First-principles data

MgZn7O8 [P3m1] by r2SCAN -> lowest optical phonon at the zone centre (negative if imaginary) 89.05 cm⁻¹, mean electronic relative permittivity 4.052, long-wavelength refractive index (mean over directions) 2.013
LuNbSi [P4/nmm] by HISS -> computed band gap 0.00 eV
AsBaO6V [P312, no. 149] by PBEsol+U -> electron effective mass 1.01 m_e
AgAuN4Te2 [P-1], +1.5% uniaxial strain along [010] by HISS -> computed smallest direct gap 1.250 eV
CsZn2 [Imma, no. 74] by r2SCAN -> lowest optical phonon at the zone centre (negative if imaginary) -46.95 cm⁻¹
CuAl5 [Pmmm] by EAM (force field) -> shear modulus (Hill average) 33.55 GPa, Young's modulus (Hill average) 89.55 GPa, Poisson's ratio (Hill average) 0.335, longitudinal speed of sound in a polycrystal 6.253 km/s, transverse speed of sound in a polycrystal 3.117 km/s, elastic Debye temperature 414.0 K
MnPt8 [I4/mmm, no. 139] by MS-PBEl (remark: doubtful: it includes the strain energy of another functional's geometry) -> formation energy -0.22 eV/atom
ordered Sc0.8Ga0.2N [I4/m, no. 87] by HSE06 -> formation energy -1.65 eV/atom
FeRhZr2 [P4/mmm, no. 123] by GAM (remark: without LO-TO splitting) -> highest zone-center phonon 209 cm-1
HfInTiZn [P4mm, no. 99], +1.2% isotropic strain within the (001) plane by PBEsol (remark: doubtful: differences from other cells or methods may come from unequal k-meshes, smearings or other settings) -> lowest optical phonon at the zone centre (negative if imaginary) 93.88 cm⁻¹
He (helium) [Pm-3n, no. 223] by vdW-DF2 -> computed band gap 18.14 eV
B1 scandium monosulfide by r²SCAN+SOC -> density of states within about 0.4 eV of the Fermi level 0.529 states/eV per atom
SiGe7 [R3] by HSE06 -> formation energy 0.18 eV/atom
ScAlN2 [Cm], on the lattice of ScGaN2 by HSE06 -> mean distance to the nearest neighbour 1.963 Å, mean distance from the Al site to its 4 nearest neighbours 1.962 Å
Cd2MnI2Cl4 [C2/m] by optPBE-vdW (remark: doubtful) -> hole mass (harmonic mean over directions) 1.382 m_e
Co2CuNiZr8 [P422, no. 89] by PET-OMat-S (machine-learned potential) -> bulk modulus 104 GPa
AgCa2In [Fm-3m, no. 225] by HSE06 -> computed band gap 0.00 eV
Ga2KLiS4 [I-4, no. 82] by r2SCAN -> hole mass (harmonic mean over directions) 1.071 m_e
HfPdPtSc [F-43m, no. 216] by SevenNet-l3i5 (machine-learned potential) -> formation energy -0.98 eV/atom
Al2As4MgSn [I-42m, no. 121] by r²SCAN+D3(BJ) -> volume 24.7 Å³/atom
BeCdGeOS3 [P1, no. 1] by PBEsol -> computed band gap 1.79 eV
Al3Ca2InO8 [Pm, no. 6] by HSE06 (remark: doubtful) -> hole mass (harmonic mean over directions) 1.385 m_e
Ta2Nb4CN2 [C2] by PBEsol (remark: without LO-TO splitting) -> highest zone-center phonon 682 cm-1
BaPbO3 (barium metaplumbate) [I4/mcm, no. 140], lattice fixed to that of BaZrO3 by r2SCAN -> highest zone-centre vibration of the computed cell 706.6 cm⁻¹